SiO2-covered Si(001), added Sb atom (bonded to 3 Si at 2.57 to 2.63 Å; 0.3 Å into the Si from the interface) at a Si dangling bond (backed by three Si, a model of the Pb1 centre) with Sb in place of the Si (charge 0; 0.3 Å into the Si from the interface) in a stack | PBEsol ΔSCF on HSE06 geometries (remark: atoms' shifts narrowly missed their lab check; one small model of the interface) | difference of the Sb 3d binding energy from that of gaseous SbH3 (the solid's counted from the valence band maximum of Si, and the gas's from the vacuum level) -7.66 eV